DFT results

## KTl$_2$NpBr$_8$ in C2/m, No. 12
HSE06 hybrid DFT results
calculated band gap: 0.6 eV

## C16H10BrFO in P-1
HSE06 hybrid DFT results
calculated band gap: 3.0 eV

## Mo2Sb2O11 in R-3m
HSE06 hybrid DFT results
calculated band gap: 3.9 eV

## scheelite-type silver perrhenate
GW (G0W0@r2SCAN) results
calculated band gap: 4.2 eV

## KLi$_2$ScCl$_6$ in R3, No. 146
HSE06 hybrid DFT results
calculated band gap: 5.7 eV

## LiAcSbH in P3m1, No. 156
HSE06 hybrid DFT results
calculated band gap: 2.0 eV

## Zn3AsI3 in Pm
HSE06 hybrid DFT results
calculated band gap: 2.5 eV

## BaRuGa₃ in Pm3̄m, cubic
r2SCAN meta-GGA results
calculated band gap: 0.0 eV

## Na$_2$PrHoS$_4$ in P2/m, No. 10
HSE06 hybrid DFT results
remark: 4f levels left out
calculated band gap: 3.1 eV

## LaCuMgFeO$_6$ in Pc, No. 7
HSE06 hybrid DFT results
calculated band gap: 1.1 eV

## Ce$_2$PdPtP$_2$ in P$\bar{6}$m2, No. 187
HSE06 hybrid DFT results
calculated band gap: 0.0 eV

## weberite Na$_2$NiGaF$_7$
HSE06 hybrid DFT results
calculated band gap: 5.9 eV

## manganese dihydrogen diphosphate in C2/c, No. 15
HSE06 hybrid DFT results
calculated band gap: 5.8 eV

## Rb$_4$GeS$_4$ in P4$_2$/nmc, No. 137
HSE06 hybrid DFT results
calculated band gap: 3.6 eV

## CoV$_3$O$_8$ in P1, No. 1
HSE06 hybrid DFT results
calculated band gap: 2.2 eV

## La4RhAg2In in R-3m
r2SCAN meta-GGA results
calculated band gap: 0.0 eV